Computed values

1. Sn2TeS (P4/mmm): PBE0 (remark: doubtful: it includes the strain energy of another functional's geometry) energy of mixing from SnTe and SnS in the Fm-3m structure 52.98 meV/atom
2. ordered SnTe$_{0.25}$S$_{0.75}$ (Pm$\bar{3}$m): PBE (remark: doubtful: it includes the strain energy of another functional's geometry) energy of mixing from SnTe and SnS in the Fm-3m structure 68.31 meV/atom